{"formula": "2H-AlCuO2", "case": "temperature: 600 K", "xc": "r2SCAN", "median mean free path of heat carriers [nm]": 22, "thermal-conductivity-weighted median phonon group velocity [km/s]": 4.9, "median phonon scattering time for heat-carrying modes [ps]": 3.6}
{"formula": "ordered Mg0.5Zn0.5MnO3", "sg": "R3", "case": "temperature: 300 K", "xc": "r2SCAN+U", "median mean free path of heat carriers [nm]": 85, "thermal-conductivity-weighted median phonon group velocity [km/s]": 4.2, "median phonon scattering time for heat-carrying modes [ps]": 18}
{"formula": "Ga3AgAs2Se2", "sg": "P-4m2", "case": "temperature: 300 K", "xc": "r2SCAN", "median mean free path of heat carriers [nm]": 13, "thermal-conductivity-weighted median phonon group velocity [km/s]": 1.7, "median phonon scattering time for heat-carrying modes [ps]": 7.7}
{"formula": "LaFeAsO", "sg": "P4/nmm", "case": "at 300 K", "xc": "r2SCAN", "median mean free path of heat carriers [nm]": 46, "thermal-conductivity-weighted median phonon group velocity [km/s]": 2.4, "median phonon scattering time for heat-carrying modes [ps]": 19}